Simulation summary

AlBr6GeRb [P312]; DFT-PBEsol; lowest zone-center optical phonon frequency (negative if imaginary): 11.03 cm-1; orientationally averaged electronic relative permittivity εr,∞: 3.574; long-wavelength refractive index n∞ averaged over polarisation directions: 1.891; birefringence Δn (ne − no): -0.276